Computed values

formula, symmetry, method, result
YZnAl, Ima2, r²SCAN, average QTAIM atomic volume of Y 16.9 Å³; average QTAIM atomic volume of Zn 22.1 Å³; average QTAIM atomic volume of Al 22.4 Å³
Eu3MgTa2O9, P-3m1, r²SCAN, average QTAIM atomic volume of Eu 17.6 Å³; average QTAIM atomic volume of Mg 4.3 Å³; average QTAIM atomic volume of Ta 8.7 Å³; average QTAIM atomic volume of O 13.0 Å³